La₂Co₃PtAs₄ (lanthanum cobalt platinum arsenide) (P4̄m2, no. 115)
functional: SOGGA
electronic DOS in a window of about ±0.4 eV centered on the Fermi energy: 0.576 states/eV per atom
spin polarization ratio near the Fermi energy: -9.48 %
largest atomic spin magnetic moment: 1.196 μ_B

B2 WMo (Pm-3m), Nb substituting for W, 1 in 16
functional: r²SCAN
electronic DOS in a window of about ±0.4 eV centered on the Fermi energy: 0.491 states/eV per atom

Pd2Sn4Sb (R-3m), neutral Sb-on-Pd antisite, 28-atom cell
functional: OFR2
electronic DOS in a window of about ±0.4 eV centered on the Fermi energy: 0.430 states/eV per atom

intermetallic NiCu₈ (I4/mmm, no. 139)
functional: vdW-DF3-opt1
electronic DOS in a window of about ±0.4 eV centered on the Fermi energy: 0.361 states/eV per atom

Sc₄GeSe₃ (I4/mmm, no. 139)
functional: vdW-DF-C09
electronic DOS in a window of about ±0.4 eV centered on the Fermi energy: 0.434 states/eV per atom

intermetallic TaMn₄Ga (F4̄3m, no. 216), neutral Ga on the Mn site (GaMn), supercell of 24 atoms
functional: PBEsol
electronic DOS in a window of about ±0.4 eV centered on the Fermi energy: 1.096 states/eV per atom
spin polarization ratio near the Fermi energy: 21.01 %
net μ_spin per cell: 7.502 μ_B
largest atomic spin magnetic moment: 0.758 μ_B

Si₈C₅Ge₃ (Cm, no. 8)
functional: HSE06
electronic DOS in a window of about ±0.4 eV centered on the Fermi energy: 0.087 states/eV per atom

Ca₂Ru₂O₇ (calcium ruthenium oxide) (Imma, no. 74)
functional: PBEsol
remark: doubtful
electronic DOS in a window of about ±0.4 eV centered on the Fermi energy: 0.496 states/eV per atom
spin polarization ratio near the Fermi energy: 7.06 %
largest atomic spin magnetic moment: 0.977 μ_B

Ba₅Ge₂Bi (I4/mcm, no. 140), neutral vacancy on the Ba sublattice (VBa) (14-fold site), supercell of 32 atoms
functional: r²SCAN
electronic DOS in a window of about ±0.4 eV centered on the Fermi energy: 0.444 states/eV per atom

MgPt2Ni (P4/mmm), neutral Mg vacancy, 32-atom cell
functional: PBEsol
electronic DOS in a window of about ±0.4 eV centered on the Fermi energy: 0.992 states/eV per atom
spin polarization ratio near the Fermi energy: -9.92 %
largest atomic spin magnetic moment: 0.456 μ_B

Ti₃Nb₂C₄ (titanium niobium carbide) (C2/m, no. 12), B atom occupying a C lattice site (BC) (next to 1 Nb and 5 Ti), 1 of 12 replaced
functional: r2SCAN+rVV10
electronic DOS in a window of about ±0.4 eV centered on the Fermi energy: 0.330 states/eV per atom

intermetallic NbRh (P2/m, no. 10)
functional: rev-vdW-DF2
electronic DOS in a window of about ±0.4 eV centered on the Fermi energy: 0.960 states/eV per atom

Nb₃Co₃GeSi₂ (P6̄, no. 174), Ga atom occupying a Si lattice site (GaSi) (next to 3 Co and 6 Nb), 25% Ga doping
functional: WC
remark: doubtful: the average over energy may be far from the value at the Fermi level itself, and can even change the other way
electronic DOS in a window of about ±0.4 eV centered on the Fermi energy: 0.842 states/eV per atom
spin polarization ratio near the Fermi energy: -2.45 %

Cu8Li3Zn3 (C2/m)
functional: WC
electronic DOS in a window of about ±0.4 eV centered on the Fermi energy: 0.277 states/eV per atom

Sc₂TiSnN (scandium titanium tin nitride) (P4/mmm, no. 123), As atom occupying a N lattice site (AsN), 1 of 6 replaced
functional: r2SCAN+D3(BJ)
electronic DOS in a window of about ±0.4 eV centered on the Fermi energy: 0.812 states/eV per atom

ZrPtSi₂ (zirconium platinum silicide) (Cmcm, no. 63), As atom occupying a Si lattice site (AsSi) (3-fold site), 1 of 36 replaced
functional: SOGGA
electronic DOS in a window of about ±0.4 eV centered on the Fermi energy: 0.260 states/eV per atom